* trigonal Hf2C in P-3m1: PET-MAD-S 1.6 (machine-learned potential) lowest optical phonon frequency at Γ (imaginary shown as negative) 109.4 cm-1
* RuPt2Al4 in R-3m, -1% uniaxial strain along [0001]: GGA-PBEsol lowest optical phonon frequency at Γ (imaginary shown as negative) 92.44 cm-1
* trigonal In4Ga2As3Sb3 in P3m1, ε = +1% along [1-100], all other strain components zero: PET-OMat-S (machine-learned potential) lowest optical phonon frequency at Γ (imaginary shown as negative) 23.36 cm-1
* stannite-type Cu2HgSiTe4: GGA-PBEsol lowest optical phonon frequency at Γ (imaginary shown as negative) 35.84 cm-1
* c-Hf3N4, ε = +3% along [110], all other strain components zero: PET-MAD-S 1.6 (machine-learned potential) lowest optical phonon frequency at Γ (imaginary shown as negative) 67.95 cm-1
* MnP-type NiGe, (010) biaxial strain, ε = -0.8%: GGA-PBEsol lowest optical phonon frequency at Γ (imaginary shown as negative) 104.0 cm-1
* orthorhombic MoB, (001) biaxial strain, ε = +1.6%: r²SCAN lowest optical phonon frequency at Γ (imaginary shown as negative) 176.7 cm-1
* monoclinic Si3C2 in Cm, (001) biaxial strain, ε = -0.8%: MEAM (force field) (remark: doubtful: it relaxed to a cell whose proportions differ from the given one's by over 8%) lowest optical phonon frequency at Γ (imaginary shown as negative) -115.0 cm-1